Simulation summary

compound  symmetry  method  remark  electronic permittivity  refractive index  birefringence  reflectance below the gap  electronic polarisability [Å³ per formula unit]  highest polar longitudinal frequency [cm-1]
Ba₅SnS₆  C2/m  r2SCAN and r2SCAN+rVV10  has imaginary modes  5.29  2.30  0.007  0.155  52.7  260